## TaC in Fm-3m, vacancy-assisted antimony migration, substitutional on the Ta site, paired with V_Ta
optB86b-vdW on r²SCAN geometries results
remark: the same calculation in r2SCAN missed its lab check
Q at fixed vacancy concentration: 5.12 eV

## monoclinic (P21/c) HfO2 with La on 12.5% of the cation sites and compensating vacancies on 3.12% of the O sites, with the dopants filling adjacent cation planes in turn, normal to the polar phase's a axis, unstrained Hf28La4O62 supercell
r²SCAN+rVV10 results
mean atomic charge of La from Bader analysis: 2.14 e
mean atomic charge of Hf from Bader analysis: 2.71 e
mean atomic charge of O from Bader analysis: -1.36 e

## amorphous In-Ga-Zn oxide (In:Ga:Zn = 3:1:2), O atom (bonded to 2 In and 2 Ga; 3.00 Å from the defect) at an O vacancy (charge 0; the missing O was bonded to 3 In and 1 Ga; nearest metals In at 1.5 Å, Ga at 1.8 Å, In at 2.3 Å, In at 2.4 Å and Zn at 3.0 Å)
HSE06 on r²SCAN geometries results
remark: such values missed their lab check; a learned potential made the glass; it may ionize in a larger cell
oxygen-17 quadrupolar coupling C_Q: -3.00 MHz

## HCOOH* dissociation to CHOH* and O* on the Rh(211) surface with 1.7 preadsorbed EtCp ligands per nm², 1.78 nm² surface supercell
rev-vdW-DF2 results
O-C bond length in the transition state (breaking bond): 2.04 Å
magnitude of the TS imaginary frequency with the slab atoms held fixed: 333 cm⁻¹
net atomic Bader charges summed over the adsorbate in the transition state: -0.61 e
change in forward activation energy on including zero-point energy: -0.04 eV

## OH-terminated α-cristobalite SiO2(101) with 4.9 single Si-OH groups per nm², band of the umbrella of CH3 bonded to In (2 modes per cell) at the reacting site after the step Hf-O-H* + InMe3 → Hf-O-InMe2* + CH4 (earlier: HfCl4 binds at O-H and loses Cl as HCl, then H2O replaces the grafted group's Cl with OH, releasing HCl (three times)), 1.6 nm² supercell
r²SCAN+rVV10 results
remark: not checked against measurements; the product may have lower forms
IR intensity per cell with the field normal to the surface: 0.3 km/mol

## HfF4(100), ligand transfer F* + Zn(CH3)2 → CH3* + ZnF(CH3), which hands CH3 to a top Hf atom (originally bonded to 6 F), 1.52 nm² cell
rev-vdW-DF2//r²SCAN+rVV10 results
remark: not checked against measurements
reactant adsorption energy before reaction (negative means binding): -0.58 eV
overall reaction energy, separated reactants to separated products: 1.17 eV
final-state energy before desorption, relative to the separated reactants: -0.41 eV
desorption energy (E_des) of the gas-phase product: 1.57 eV

## clean (10-10) surface of AlN, C atom (in C9H17HfN2; bonded to H, 2 C and Hf; one of 5 alike) of reacted HfCp(NMe2)3 (split into C9H17HfN2 (on Al and N) and C2H6N (on Al)), surface concentration Γ = 0.59 nm⁻²
HSE06 ΔSCF on r²SCAN+rVV10 geometries results
remark: not checked against measurements; other products may be lower
BE(C 1s) − BE(C 1s of C bonded to H, 2 C and Hf in gaseous HfCp(NMe2)3): 0.12 eV

## Ni(CH2CHCH2)2/Cl-covered δ-Ni2Si(100) (b < a < c, Ni-terminated, 5.7 Cl/nm²), 1.05 nm² surface supercell
rev-vdW-DF2 results
remark: this method missed its lab check on clean surfaces
ΔE_ads (negative for stable adsorption): -1.68 eV

## rhombohedral perovskite LaAlO3, Fe_Al, net magnetization 3 μB (q = +2), 2 μB (q = +1)
HISS results
remark: the spin is unsure; such values missed their lab check
FWHM at 0 K of the luminescence from electron capture by a centre of charge +2: 0.50 eV

## short-circuited Rh(111)/Hf0.5Zr0.5O2(111)/Rh(111) capacitor with the film in the ferroelectric Pca2_1 phase, 6 cation planes thick, ordered alloy, fcc Rh strained to fit the film, abrupt single-domain model, polarization counted from cubic fluorite, with 1/2 H added for each outermost cation at its top interface
LDA on r²SCAN+rVV10 geometries results
remark: not checked against measurements; such voltages were far off in lab checks, mostly with the wrong sign
built-in bias from the top-minus-bottom electron barrier difference at zero electric displacement: 0.03 V

## (2×1)-O phase on Mo(110), with half a monolayer of O in threefold hollow sites, one impact of a neutral 35 eV Ar atom, θ = 0°, impact point 0.1 Å from the topmost atom, O, trajectory 0.10 Å from O sitting 1.1 Å above the top and 1.65 Å from top-level Mo, T = 0 K, depth measured downward from the host's top atom, negative above it
r²SCAN molecular dynamics results
remark: one trajectory, not a mean
depth of the incident particle at 73.2 fs: -2.02 Å
depth of the incident particle at 91.4 fs: -2.65 Å
depth of the incident particle at 109.5 fs: -3.29 Å
depth of the incident particle at 127.5 fs: -3.92 Å

## HfCp(NMe2)3 adsorbed on hydroxylated wurtzite ZnO(0001), with 5.6 bridging OH per nm², associative (non-dissociative) adsorption at 0.92 nm⁻²
HSE06-D3//r²SCAN+rVV10 results
remark: not checked against measurements; partly dissociated, with a bond stretched by over 18%; the slab has an unscreened polarization field; a bond of the surface opens
binding energy to the surface (negative if bound): -2.55 eV

## reaction Ti(CH3)Cp2* → Ti(CH3)(Cp)* + (Cp)* on Si/Ti-terminated C54-TiSi2(131) (axes a < b < c)
rev-vdW-DF2 results
remark: this method puts whole depositions too far uphill; an adsorbate's ring lies on the surface, and has nearly left its metal
reaction energy E_rxn, non-interacting separate adsorbates: -1.50 eV

## gas-phase reaction InMe3 + HF → InMe2F + CH4
transition-state theory on ωB97M(2)//PBE0-D3(BJ) results
remark: not checked against measurements; the barrier from the reactants' complex may be much higher
decadic logarithm of the rate per molecule (s⁻¹) at T = 200 °C with 100 Pa of the co-reactant: 2.3
decadic logarithm of the rate per molecule (s⁻¹) at T = 300 °C with 100 Pa of the co-reactant: 2.4
decadic logarithm of the rate per molecule (s⁻¹) at T = 400 °C with 100 Pa of the co-reactant: 2.5

## Si0.5Ge0.5(100)-(2×1), with one H on each dimer atom, then modified (added HCl: 4.9 per nm²), recoil ejection of H from the surface, kick along the outward normal to the H atom, which has 1 H-Ge bond to the surface and lies 1.98 Å below the highest atom, 1.22 nm² cell at 0 K
r2SCAN results
remark: Bader's method divides the host's own bonds unreliably
avg. Bader charge (bonded Ge neighbors, pre-kick): 0.58 e

## cubic Y2O3 in Ia-3, Co on Y's site, charge -2, spin 1, on the Y site with 6 O at a mean 2.28 Å, about C1 symmetry, nucleus: Y with 6 O at 2.23 to 2.34 Å, 3.28 Å from the atom with the most spin
HSE06 results
local spin population from Voronoi analysis: -0.038 electrons
integrated s spin density inside the atomic PAW sphere: -0.002 electrons
l = 1 component of the spin population in the atom's PAW sphere: -0.006 electrons
N_d↑ − N_d↓ in the atom's PAW sphere: -0.021 electrons
atomic f spin population ρ_f (PAW sphere): -0.001 electrons

## reaction Zr(N(CH3)2)* → Zr* + N(CH3)2* on Al-terminated D023-ZrAl3(110)
harmonic transition-state theory on rev-vdW-DF2 results
remark: this method missed its lab check on barriers; the barrier may be too low, as DFT didn't follow the whole path; an earlier saddle may be higher
log10 k_fwd (s⁻¹) at 200 °C: 1.9
log10 k_fwd (s⁻¹) at 300 °C: 3.6
log10 k_fwd (s⁻¹) at 400 °C: 4.9
log₁₀(k_−1/s⁻¹), reverse step, per site with θ = 1 for each reacting adsorbate, T = 300 °C: 4.9

## OsSi in Pm-3m, free-standing 1.78 nm thick (111) film, 21 atomic layers, both faces Si-terminated, 300 K, current along [10-1]
PBEsol + non-self-consistent spin-orbit coupling on rescaled r²SCAN geometries results
remark: not checked against measurements
ballistic conductance per unit width for a Fermi level shift of -0.2 eV: 11.4 G₀/nm
ballistic conductance per unit width for a Fermi level shift of -0.1 eV: 10.3 G₀/nm
ballistic conductance per unit width for a Fermi level shift of +0.1 eV: 6.84 G₀/nm
ballistic conductance per unit width for a Fermi level shift of +0.2 eV: 7.13 G₀/nm

## Cu in Fm-3m, Ru-Ti pair (Ru on Cu's site and Ti on Cu's site), cell with 108 lattice sites, actual separation 3.61 Å, nominal site separation 3.57 Å, 4 mutual host neighbours
PBEsol on rescaled r²SCAN geometries results
remark: the same calculation in r2SCAN missed its lab check on indium's pairs in Cu and Ag; the interaction reaches far, so further shells and periodic images may matter
E_bind (> 0 attractive, < 0 repulsive): 0.081 eV

## ordered Hf0.5Zr0.5O2 in Pc, Ta_Hf–La_Hf, polar orthorhombic phase, Hf and Zr in alternate (001) planes, charge -1, spin 1/2, about C1 symmetry, nucleus: Hf with 7 O at 2.04 to 2.27 Å, 5.11 Å from the atom with the most spin
HSE06 results
remark: hardly checked against measurements for such a metal; the isotropic part lacks core polarization
¹⁷⁷Hf HFC principal value A_ii (lowest in magnitude): 1.06 MHz
¹⁷⁷Hf principal hyperfine coupling constant (middle by magnitude): 1.10 MHz
¹⁷⁷Hf principal hyperfine coupling constant (largest in magnitude): 1.18 MHz

## MFM capacitor at 0 V (ferroelectric: Pca21 Hf0.5Zr0.5O2 (001), both electrodes: Si-terminated CoSi2 (001)), 8 cation planes thick, ordered alloy, fluorite-type CoSi2 strained to fit the film, abrupt single-domain model, polarization counted from cubic fluorite, with 1/2 F added for each outermost cation at its top interface, polarized away from the top interface
RPBE on r²SCAN+rVV10 geometries results
remark: not checked against measurements; the electrode is strained by up to 5.1%; an electrode reconstructed; includes any change in the interface's reconstruction
energy change from the stoichiometric interface (relative to F2 at 0 K, uncorrected): -3.61 eV per F added

## metathesis reaction MoF5 + SiCl4 → MoClF4 + SiCl3F in the gas phase
ωB97M-V//ωB97X-D3(BJ) results
remark: not checked against measurements
ΔH_rxn at 298 K: -52.0 kJ/mol
reaction Gibbs free energy (T = 100 °C, p = 1 bar): -54.0 kJ/mol
reaction Gibbs free energy (T = 200 °C, p = 1 bar): -54.8 kJ/mol
reaction Gibbs free energy (T = 300 °C, p = 1 bar): -55.8 kJ/mol
reaction Gibbs free energy (T = 400 °C, p = 1 bar): -56.8 kJ/mol

## SiO2 on the basal planes of 4H-SiC, C atom (bonded to 3 Si at 1.79 to 1.80 Å; 2.3 Å from the defect's centre; 1.0 Å into the 4H-SiC from the interface at the Si face (0001) of 4H-SiC) at a Si vacancy with added 3 H (charge -1; 3.4 Å into the 4H-SiC from the interface at the Si face (0001) of 4H-SiC) in a stack
PBEsol ΔSCF on HSE06 geometries results
remark: atoms' shifts narrowly missed their lab check; one small model of the interface
C 1s core-level shift (CLS) referenced to the same atom in the defect-free cell: -1.96 eV
initial-state contribution to the C 1s core-level shift relative to the same atom without the defect: -1.91 eV
ΔE_B^final(C 1s), screening term only, vs. the same atom without the defect: -0.05 eV

## polar orthorhombic (Pca21) Hf0.5Zr0.5O2 with Al on 12.5% of the cation sites and compensating vacancies on 3.12% of the O sites, clamped to the polar phase's (001) plane at -2% biaxial strain, in its own lowest orientation, one quasi-random Hf14Zr14Al4O62 cell
HSE06 on r²SCAN+rVV10 geometries results
remark: not checked against measurements
E − E(monoclinic film): 74.6 meV per formula unit